Computed values

- adsorbed H2 on NiSi(111) (mixed Ni/Si termination, H precoverage 5.2 nm⁻²), supercell area of 1.16 nm²: rev-vdW-DF2 (remark: the search may have missed a lower arrangement of the layer) shortest H–Ni bond length between adsorbate and surface 1.67 angstrom, H–H bond distance in the adsorbate 0.83 angstrom
- amorphous SiO2 bearing 4.1 silicon-bound CH3 groups per square nanometer, surface O atom (bonded to 2 Si, and to Hf of the adsorbate; 1.4 Å below the adsorbate-free surface's top heavy atom; one of 2 alike) beside intact adsorbed HfF4, at a coverage of 0.69/nm²: HSE06 ΔSCF on r²SCAN+rVV10 geometries (remark: its lab check passed, but had no case like this; one small patch, and a learned potential made the glass) O 1s XPS peak position on a binding-energy scale zeroed at the adsorbate-free surface's vacuum level and calibrated with one measured line 537.61 eV, O 1s binding energy shift relative to the substrate peak 0.33 eV
- Pca2₁ ZrO2 with 3.12% Sr on cation sites, compensated by vacancies on 1.56% of O sites, (111) film, -1% epitaxial strain, one Zr31SrO63 SQS supercell: DFT (r2SCAN) (remark: not checked against measurements) cell length a 5.273 angstrom, b-axis lattice constant 5.059 angstrom, lattice constant c 5.104 angstrom
- amorphous InGaZnO4 with a low mass density of 5.24 g cm⁻³, Ga atom (bonded to 4 O; 3.84 Å from the defect) at interstitial H (charge -1; as a hydroxyl; nearest metals Zn at 2.5 Å, In at 2.7 Å, In at 2.7 Å, Zn at 3.1 Å and In at 3.3 Å): HSE06 on r²SCAN geometries (remark: such values missed their lab check; a learned potential made the glass; it may ionize in a larger cell; metals trap two of the electrons, and in HSE06 such forms are almost never as stable as charge +1; includes a lasting rearrangement of the glass) ⁷¹Ga NMR quadrupolar coupling parameter C_Q 16.1 MHz
- hydroxylated (001) surface of anatase TiO2 with 4.7 terminal OH groups per nm², surface O atom (bonded to H and 2 Ti, and to Ti of the adsorbate; 1.2 Å below the adsorbate-free surface's top heavy atom) beside the adsorbed product of the step O-Ti(OiPr)3* + H2O → O-Ti(OH)(OiPr)2* + iPrOH (earlier: Ti(OiPr)4 binds at O-H and loses OiPr as iPrOH), at a coverage of 0.78/nm²: r²SCAN on r²SCAN+rVV10 geometries (remark: the real surface's full reconstruction is left out; the product may have lower forms) ground-state partial charge on O from Bader analysis -1.33 e, Q_Bader of O (final state, incl. core-hole charge) -0.87 e
- gaseous SbCl2(SMe), name: dichloro(methanethiolato)antimony: binary-encounter-Bethe (BEB) theory on Hartree-Fock orbitals with an ωB97M-V threshold (remark: not checked against measurements) 10 eV total electron ionisation (EI) cross-section 0.216 Å², 12 eV total electron ionisation (EI) cross-section 1.04 Å², 15 eV total electron ionisation (EI) cross-section 3.19 Å², 20 eV total electron ionisation (EI) cross-section 7.32 Å², 30 eV total electron ionisation (EI) cross-section 12.6 Å², 50 eV total electron ionisation (EI) cross-section 16.5 Å²
- clean α-Al2O3(0001) surface, O atom (bonded to H and C) of intact adsorbed HCOOH, at a coverage of 0.73/nm²: PBEsol ΔSCF on r²SCAN+rVV10 geometries (remark: at best metastable, as a reacted form is lower; less sure, as electrons probably drifted into a level that the hole pulls down) O 1s XPS peak position on a binding-energy scale zeroed at the adsorbate-free surface's vacuum level and calibrated with one measured line 541.23 eV, O 1s binding energy shift relative to the substrate peak 5.76 eV
- otherwise Cl-covered Si(001)-2×1, reaction SiCl2(g) → SiCl2* (addition to dangling bonds; the Si atom bridges the two sites) at the two atoms of one dimer (bare Si and bare Si), 2.36 nm² cell: r²SCAN+rVV10 (remark: the saddle may be that of another motion) Si-Si distance at the transition state (a bond that the reaction forms, shorter of two) 2.33 Å, Si-Si distance at the transition state (a bond that the reaction forms, longer of two) 3.44 Å, ν_i(TS), lower bound 33 cm^-1
- the aqueous cleavage of the Si-O bond of SiF3-OSiH3 (a cluster model of SiO2) by two HF, 3 further explicit waters, etchant at 1 mol/L, its parts already together, associative path: PBE0-D3(BJ)/SMD//B3LYP-D4 (remark: this method missed its lab check) ΔG‡ at 25 °C (maximum rise in G from the reactants or any prior minimum) 39.5 kJ mol⁻¹, decadic logarithm of the Eyring–Polanyi rate per bond in s⁻¹ at 25 °C with the pre-formed etchant complex at 1 mol dm⁻³ 5.9
- Cl-passivated Si(001)-(2×1) with −3.0% biaxial in-plane strain, reaction C (second layer) + Si (top layer) → C (top layer) + Si (second layer) (direct exchange between the top two layers; the two bonded atoms swap places directly, with no adatom or vacancy to help), 2.22 nm² supercell: HSE06-D3(BJ)//r²SCAN+rVV10 (remark: not checked against measurements) energy of reaction 1.49 eV
- neutral Mo atom interacting with a neutral Tl atom in vacuum, lowest-energy electronic state found: scalar-relativistic r²SCAN energy spacing of the two most stable electronic configurations identified at an interatomic distance of 1 Å 0.37 eV, energy spacing of the two most stable electronic configurations identified at an interatomic distance of 1.1 Å 0.25 eV, energy spacing of the two most stable electronic configurations identified at an interatomic distance of 1.2 Å 0.19 eV, energy spacing of the two most stable electronic configurations identified at an interatomic distance of 1.3 Å 0.29 eV, energy spacing of the two most stable electronic configurations identified at an interatomic distance of 1.4 Å 0.04 eV, energy spacing of the two most stable electronic configurations identified at an interatomic distance of 1.5 Å 0.56 eV
- magnesium- and hafnium-codoped wurtzite AlN, with 16.7% and 16.7% of cation sites occupied, respectively, cell relaxed to zero stress, single Al32Mg8Hf8N48 SQS, lowest-energy polarization inversion path found with no imposed uniformity, 48 f.u.: r²SCAN+rVV10 volume per cation site (TS) 23.02 Å³, c/a ratio at the transition state 1.539, calculated E_g (at the transition state) 2.5 eV
- clean ruthenium (0001) surface, ordered monolayer of the thiol C7H8S (R-SH → RS* + ½ H2, R = benzyl), coverage 3.17 molecules nm⁻², 1 per surface cell: rev-vdW-DF2 ⟨N_bonds⟩ (molecule–surface) 3 per molecule, avg. bond length, adsorbate S to substrate Ru 2.32 angstrom
- one added water molecule (whole or as two hydroxyls) in amorphous In-Zn oxide (In:Zn = 1:3), at a site beside a void where it rests at charge 0 as two hydroxyls, with O bonded to Zn at 2.05 Å, Zn at 2.10 Å, In at 2.15 Å, and O bonded to Zn at 2.04 Å, Zn at 2.08 Å, Zn at 2.10 Å: DD-PBE0 (remark: a learned potential made the glass; not checked against measurements, and a related check on crystals missed; one site in one model) reaction energy for dissociation of the molecule into two hydroxyls -0.46 eV
- zinc-blende GaSb (space group F-43m), C on Ga's site: DD-RSH-CAM minimum C–Sb interatomic distance in charge state +1 2.31 angstrom, off-center distance of the C dopant, charge state +1 0.04 angstrom, minimum C–Sb interatomic distance in charge state 0 2.32 angstrom, off-center distance of the C dopant, charge state 0 0.05 angstrom, minimum C–Sb interatomic distance in charge state -1 2.32 angstrom, off-center distance of the C dopant, charge state -1 0.10 angstrom
- MoSi2 (space group I4/mmm, No. 139), cleavage on the (001) plane, C11b crystal, decohesion between two silicon planes initially 1.33 Å apart: DFT (r2SCAN) number of broken bonds per unit area 58.5 per nm², elastic stiffness C′_33 (x′_3 along the plane normal) 539 GPa